1. Mo2Rh9Cu (P4/mmm): r2SCAN meta-GGA DOS at the Fermi level 0.66 per eV per atom
2. Y3Rh3Zn intermetallic (Cmcm): r2SCAN meta-GGA DOS at the Fermi level 0.60 per eV per atom
3. Ni5AuZn4 intermetallic (P4/mmm): r2SCAN meta-GGA DOS at the Fermi level 0.53 per eV per atom
4. Sc3ZrCu8 intermetallic (P3m1): r2SCAN meta-GGA DOS at the Fermi level 0.73 per eV per atom
5. TaMo3Ga2C2 (tantalum molybdenum gallium carbide) (P3m1): r2SCAN meta-GGA DOS at the Fermi level 0.53 per eV per atom
6. Cs3RbCd2F9 (cesium rubidium cadmium fluoride) (P-3m1): r2SCAN meta-GGA DOS at the Fermi level 0.28 per eV per atom
7. Ti6MoAl5 intermetallic (Cmmm): r2SCAN meta-GGA DOS at the Fermi level 0.79 per eV per atom
8. SrAgZn2 intermetallic (Pmn21): r2SCAN meta-GGA DOS at the Fermi level 0.43 per eV per atom
9. LaZr2Ga2 intermetallic (I4/mmm): r2SCAN meta-GGA DOS at the Fermi level 0.74 per eV per atom
10. W2Ga5 intermetallic (P4/mbm): r2SCAN meta-GGA DOS at the Fermi level 0.40 per eV per atom
11. Tb5CuBi3 intermetallic (P-62m): r²SCAN+rVV10 DOS at the Fermi level 0.77 per eV per atom
12. PtCuSb (platinum copper antimonide) (Cmce): r2SCAN meta-GGA DOS at the Fermi level 0.34 per eV per atom